DFT results

Q: What does r2SCAN+rVV10 give for a (211) slab of ordered InAs0.5P0.5 (I-42d, no. 122)?
A: The specific surface energy is 0.89 J m⁻².

Task: estimate the r2SCAN+rVV10 result for a (111) slab of half-Heusler HfNiSn (F-43m, no. 216) (non-spin-polarized).
Answer: specific surface energy 2.20 J m⁻²

Q: What does r2SCAN+rVV10 give for a (100) slab of TlVO3 (Pbcm, no. 57) (remark: perhaps lowered by a distortion)?
A: The specific surface energy is 0.35 J m⁻².

Q: What does r²SCAN give for a (110) slab of PbCu2HgSeS3 (Cm, no. 8)?
A: The specific surface energy is 0.31 J m⁻².

Task: estimate the r²SCAN result for a (110) slab of Sc2GaGe (Amm2, no. 38).
Answer: specific surface energy 1.25 J m⁻²

Q: What does r²SCAN give for a (21-31) slab of ordered SnSe0.75S0.25 (R3m, no. 160)?
A: The specific surface energy is 0.16 J m⁻².

Task: estimate the r²SCAN result for a (111) slab of TaRuPd2 (I4/mmm, no. 139).
Answer: specific surface energy 2.30 J m⁻²

Q: What does r2SCAN+rVV10 give for a (11-20) slab of ordered GeTe0.25Se0.75 (R3m, no. 160)?
A: The specific surface energy is 0.41 J m⁻².

Q: What does r²SCAN give for a (001) slab of La3Ni2Si3 (Cmcm, no. 63) (non-spin-polarized)?
A: The specific surface energy is 0.97 J m⁻².

Q: What does r2SCAN+rVV10 give for a (112) slab of KAlO2 (I-42d, no. 122)?
A: The specific surface energy is 1.55 J m⁻².

Q: What does r2SCAN+rVV10 give for a (100) slab of PbCu2S2 (Pnma, no. 62)?
A: The specific surface energy is 0.58 J m⁻².

Task: estimate the r²SCAN result for a (211) slab of Rb2Pt(CN)4 (Imma, no. 74).
Answer: specific surface energy 0.15 J m⁻²

Q: What does r2SCAN+D4 give for a (0001) slab of BiSc2I2 (R-3m, no. 166)?
A: The specific surface energy is 0.09 J m⁻².

Q: What does r²SCAN give for the (212) surface of UVC2 (Pnma)?
A: The specific surface energy is 2.72 J m⁻².

Task: estimate the r²SCAN result for a (010) slab of Sr16Ru15O48 (P-1, no. 2).
Answer: specific surface energy 1.25 J m⁻²

Task: estimate the RPBE result for a (110) slab of Co2MnGe (Fm-3m, no. 225).
Answer: specific surface energy 1.71 J m⁻²